Simulation summary

Crystal & Symmetry & Case & Theory & IP [eV] \\
\hline
HgZn3S4 & Cm & (010) surface, 9.8 Å film & PBEsol+D3(BJ) & 5.80 \\